Computed values

formula & space group & system & theory & remark & result \\
\hline
Hf2ZrTiO8 & C2/m & +1.5% biaxial strain in the (001) plane, other dimensions held & GAM & doubtful & effective mass of electrons 1.32 m_0 \\
TaMoMn & Imma & - & r2SCAN & doubtful: it includes the strain energy of another functional's geometry & enthalpy of formation 0.0 eV atom⁻¹ \\
ordered Ba$_{1.5}$Sr$_{0.5}$GeO$_{3}$ & P$\bar{3}$m1 & - & PBEsol & - & hole effective mass (harmonic mean over directions) 1.001 m_0; isotropic shear modulus μ (Hill approximation) 13.24 GPa; isotropic Young's modulus in the Voigt–Reuss–Hill (VRH) scheme 37.31 GPa; elastic modulus C$_{11}$ 102.3 GPa; elastic modulus C$_{12}$ 59.24 GPa \\
C$_{16}$H$_{4}$Br$_{4}$N$_{4}$ & P$\bar{1}$ & ε$_{biax}$ = +1.2% in the (100) plane & HSE06+D3 & - & calculated electronic band gap 2.3 eV \\
RePd$_{6}$Au$_{2}$ & C2/m & ε$_{biax}$ = +0.5% in the (010) plane & PBEsol & - & V/N 15 Å3/atom \\
CdPb$_{4}$S$_{4}$Se & R3m & +0.75% [11$\bar{2}$0] uniaxial strain & HSE06 & - & calculated electronic band gap 1.0 eV \\
rock-salt NbC & Fm$\bar{3}$m & shear strain of +3.38% between the [110] and [001] directions & PBEsol+DMFT & - & largest long-lived d-shell local moment in the paramagnetic state 0.035 μ_B; largest instantaneous d-electron local moment 1.654 μ_B; QP mass enhancement 1.057 \\
SnBe$_{3}$S$_{3}$Se & Pmm2 & - & mBEEF & - & hole effective mass (harmonic mean over directions) 0.531 m_0 \\
HgAlN$_{3}$O$_{6}$ & R3 & - & PBEsol & - & V/N 21 Å3/atom \\
Zr$_{3}$S & P6$_{3}$22 & - & LDA & - & V/N 21 Å3/atom \\
VSn$_{2}$SSe$_{5}$ & P3m1 & using the TaSn$_{2}$SSe$_{5}$ cell parameters & r2SCAN+D3(BJ) & - & net spin moment 0.1 Bohr magnetons per atom \\
BaSrTi2O6 & Fm-3m & - & PBEsol & - & mass density 5.646 g cm⁻³; mean nearest-neighbor separation 2.135 Å; a-axis length 7.885 Å; average distance from the Ti site to its 6 nearest neighbors 1.971 Å \\
LaYMgAl & P4mm & - & r2SCAN & - & enthalpy of formation -0.3 eV atom⁻¹ \\
MgHg2STe2 & Cm & at 1.5 GPa & HSE06 & - & V/N 30 Å3/atom \\
AlB$_{5}$N$_{4}$P$_{2}$ & P$\bar{6}$m2 & - & GFN1-xTB (tight binding) & without LO-TO splitting & highest-frequency Γ mode without LO–TO splitting 1300 cm-1 \\
ordered TlBr$_{0.8}$I$_{0.2}$ & C2/m & (001)-plane biaxial strain: +3%, cell clamped out of plane & PET-OMAD-S (machine-learned potential) & - & ΔE vs. the undeformed cell 8.546 meV/atom; average in-plane normal stress (+ tensile, − compressive) 1.162 GPa \\